Calculated properties

formula  symmetry  system  functional  result
Co₃Ni₂Cu  P3̄m1  -  PBE  volume per atom 11.0 Å³ per atom
TiSSe  -  free-standing 2D crystal, +2.4% uniaxial strain in its plane, at right angles to a shortest lattice vector, other dimensions held  GFN1-xTB (tight binding)  energy relative to the unstrained structure 2.457 meV per atom; uniaxial stress as force per unit width (positive for tension) 0.985 N/m